r2SCAN and r2SCAN+rVV10 gives trigonal ZrWMoO8 [P3m1] a static dielectric constant κ of 11.2.
HSE06 predicts that cubic Cs3Sb [Fm-3m] has a clamped-ion dielectric permittivity ε(∞) of 6.45, a RI of 2.54, a n_max − n_min of 0.000, a sub-bandgap reflectance of 0.189 and an optical polarizability of 28.9 Å³ per formula unit. Experiment gives Cs3Sb (phase not stated) a refractive index of 2.96 (at 532 nm).
r2SCAN gives B2 FeSi a V/N of 10.1 Å³ per atom.
r2SCAN gives tetragonal YNiGa5 [P4/mmm] a Tc with μ* = 0.10 of 1.5 K and a Tc with μ* = 0.16 of 0.40 K.